Simulation summary

Calculations on the reaction SiF* → F* + Si* on Ru/Si-terminated CsCl-type RuSi(110) with RPBE//rev-vdW-DF2 yield an activation barrier relative to the adsorbed reactant of 1.15 eV.
Calculations on the reaction CH2N* → HCN* + H* on Si-terminated PtSi(011) (axes b < a < c) with optB88-vdW//rev-vdW-DF2 (remark: the same calculation in rev-vdW-DF2 missed its lab check) yield an activation barrier relative to the adsorbed reactant of 1.12 eV.
Calculations on the reaction NiI2* → NiI* + I* on Ni/Si-terminated NiSi(111) with RPBE//rev-vdW-DF2 yield an activation barrier relative to the adsorbed reactant of 0.05 eV.
With r2SCAN+rVV10//rev-vdW-DF2, we obtain for the reaction Ta(N(CH3)2)2(NH3)* → Ta(N(CH3)2)(NH3)* + N(CH3)2* on N-terminated ε-TaN(10-11) (remark: the same calculation in rev-vdW-DF2 missed its lab check; close to its periodic image, so may depend on the cell's size) an activation barrier relative to the adsorbed reactant of 0.94 eV.
Calculations on CH3CH2CH2C(a) → CH3CH2CHC(a) + H(a) on the Rh(211) facet with rev-vdW-DF2 (remark: this method missed its lab check) yield an activation barrier relative to the adsorbed reactant of 0.55 eV.
With RPBE//rev-vdW-DF2, we obtain for the dissociation of adsorbed CH2CCHCCH2 into adsorbed CH2CCHCCH and H on the Al/Rh-terminated RhAl(110) surface (remark: the barrier may be far too high, as the path may not begin at the reactant's lowest pose) an activation barrier relative to the adsorbed reactant of 0.84 eV.
Calculations on CH3NC_ads → CH3_ads + CN_ads on Mo2N(001) (β phase, Mo/N surface termination) with rev-vdW-DF2 (remark: this method missed its lab check) yield an activation barrier relative to the adsorbed reactant of 1.33 eV.
Calculations on SiHF2_ad → SiF2_ad + H_ad on TiSi2(021) (C49 phase, Si termination, axes b > c > a) with r2SCAN+rVV10//rev-vdW-DF2 (remark: the same calculation in rev-vdW-DF2 missed its lab check; the barrier may be too low, as DFT didn't follow the whole path) yield an activation barrier relative to the adsorbed reactant of 0.61 eV.